First-principles data

Within LAK on r2SCAN geometries, an O atom (neighbours Zn at 1.90 Å (which has 4 O), Zn at 1.95 Å (4 O), Zn at 1.96 Å (4 O), In at 2.16 Å (6 O); 2.7 Å from the defect) at an O vacancy holding one H (charge -1; as H on metal; the missing O was bonded to 2 In, 1 Ga and 1 Zn; nearest metals In at 1.8 Å, In at 2.2 Å, Ga at 2.4 Å, Zn at 2.8 Å and Zn at 3.4 Å) in amorphous multicomponent oxide with In, Ga and Zn cations in a mole ratio of 2:1:3 (remark: such values missed their lab check; a learned potential made the glass; it may ionize in a larger cell; metals trap two of the electrons, and in HSE06 such forms are almost never as stable as charge +1; includes a lasting rearrangement of the glass) is found to have a ¹⁷O quadrupole coupling constant (C_Q) of 1.33 MHz and an EFG tensor asymmetry of 0.59. An O atom (bonded to 2 In and 2 Zn; 2.72 Å from the defect) at interstitial H (charge +1; as a hydroxyl; nearest metals Zn at 2.5 Å, In at 2.6 Å, Zn at 2.6 Å, Zn at 2.6 Å and In at 3.0 Å) in In-Zn-O in the amorphous phase (In:Zn at. ratio 1:2) was studied in LAK on r2SCAN geometries (remark: such values missed their lab check; a learned potential made the glass; includes a lasting rearrangement of the glass), where its ¹⁷O quadrupole coupling constant (C_Q) equals -1.83 MHz. An O atom (bonded to 2 In, 1 Ga and 1 Zn at 1.84 to 2.20 Å) in amorphous multicomponent oxide with In, Ga and Zn cations in a mole ratio of 3:2:1 (no defects, quench #5) was studied in r2SCAN with semicore states (remark: such values missed their lab check; a learned potential made the glass), where its ¹⁷O quadrupole coupling constant (C_Q) equals 2.32 MHz. An O atom (neighbours Ga at 1.90 Å (which has 4 O), Ga at 1.92 Å (4 O), In at 2.08 Å (4 O); 2.44 Å from the defect) at an O vacancy (charge 0; the missing O was bonded to 3 Ga; nearest metals Ga at 1.4 Å, Ga at 1.7 Å, Ga at 2.0 Å, Ga at 3.3 Å and Ga at 3.7 Å) in amorphous In-Ga-Zn oxide (In:Ga:Zn = 1:4:1) was studied in LAK on r2SCAN geometries (remark: such values missed their lab check; a learned potential made the glass; includes a lasting rearrangement of the glass), where its ¹⁷O quadrupole coupling constant (C_Q) equals 6.02 MHz and its EFG tensor asymmetry equals 0.39. Within HSE06 on r2SCAN geometries, an O atom (bonded to 2 In and 1 Ga; 2.55 Å from the defect) at an O vacancy holding one H (charge +1; as H on metal; the missing O was bonded to 1 In and 2 Ga; nearest metals Ga at 1.7 Å, In at 2.1 Å, Ga at 2.3 Å, Ga at 3.2 Å and Ga at 3.4 Å) in amorphous In-Ga oxide (In:Ga = 1:5) (remark: such values missed their lab check; a learned potential made the glass) is found to have a ¹⁷O quadrupole coupling constant (C_Q) of 3.97 MHz. An O atom (bonded to 1 Ga and 2 Zn at 1.82 to 1.97 Å) (the higher in coupling of 2 such) in Ga-Zn-O in the amorphous phase (Ga:Zn at. ratio 1:5) (no defects, quench #4) was studied in r2SCAN with semicore states (remark: such values missed their lab check; a learned potential made the glass), where its ¹⁷O quadrupole coupling constant (C_Q) equals 5.66 MHz. An O atom (bonded to 1 Ga and 2 Zn; 3.42 Å from the defect) at an O vacancy holding two H (charge +2; as one H on metal and a hydroxyl; the missing O was bonded to 1 In, 1 Ga and 2 Zn; nearest metals Zn at 2.0 Å, Zn at 2.0 Å, In at 2.2 Å, Ga at 2.4 Å and Zn at 3.4 Å) in amorphous multicomponent oxide with In, Ga and Zn cations in a mole ratio of 1:1:2 was studied in DFT-r2SCAN (remark: such values missed their lab check; a learned potential made the glass), where its ¹⁷O quadrupole coupling constant (C_Q) equals 4.47 MHz and its EFG tensor asymmetry equals 0.38. An O atom (bonded to 4 In; 3.55 Å from the defect) at an O vacancy with one H 2.7 Å away (charge -1; as H on metal; the missing O was bonded to 3 In; the metals nearest to the vacant site are Ga at 1.6 Å, In at 2.1 Å, In at 2.1 Å, In at 2.2 Å and In at 3.9 Å) in amorphous multicomponent oxide with In, Ga and Zn cations in a mole ratio of 10:1:1 was studied in HSE06 on r2SCAN geometries (remark: such values missed their lab check; a learned potential made the glass; it may ionize in a larger cell; metals trap two of the electrons, and in HSE06 such forms are almost never as stable as charge +1), where its ¹⁷O quadrupole coupling constant (C_Q) equals 2.73 MHz.